With r2SCAN with HSE06 band edges, we obtain for ZrGe2/Si(100) a φ_Bn of 0.372 eV and a φ_Bp of 0.747 eV. Calculations on TlCl(110)/CuGaS2(110) with r2SCAN+rVV10 with HSE06 band edges yield a valence band lineup (TlCl measured from CuGaS2) of -1.25 eV and a conduction band lineup (TlCl measured from CuGaS2) of -1.16 eV. With r2SCAN+rVV10, we obtain for Bi2MoO6(110) grown on ZnSe(100), lattice match 2 an interfacial work of separation of 0.636 J m-2, a shortest film–substrate distance of 2.09 Å and a potential step due to the interface dipole of -0.905 eV. With r2SCAN+rVV10 with HSE06 band edges, we obtain for K2HgO2(001) contacted by Ag(100) (remark: this method failed a lab check: a barrier's change between two metals on one substrate) a φ_Bn of 2.38 eV and a φ_Bp of 0.911 eV. Calculations on cubic CdS(100) grown on hexagonal MoTe2(0001) with r2SCAN+rVV10 yield an interfacial work of separation of 0.328 J m-2, a shortest film–substrate distance of 3.12 Å and a potential step due to the interface dipole of 0.454 eV. With r2SCAN+rVV10 with HSE06 band edges, we obtain for InSb(110)/tetragonal PbTiO3(100) a valence band lineup (InSb measured from PbTiO3) of 1.56 eV and a conduction band lineup (InSb measured from PbTiO3) of -1.21 eV. With r2SCAN+rVV10 with HSE06 band edges, we obtain for CaMg2As2(0001) contacted by YGa2(10-11), lattice match 2 (remark: this method failed a lab check: a barrier's change between two metals on one substrate) a φ_Bn of 0.932 eV and a φ_Bp of 0.910 eV. Calculations on I41/a SrWO4(001) on I41/amd TiO2(112) with r2SCAN+rVV10 with HSE06 band edges yield a valence band lineup (SrWO4 measured from TiO2) of -0.826 eV and a conduction band lineup (SrWO4 measured from TiO2) of 1.53 eV.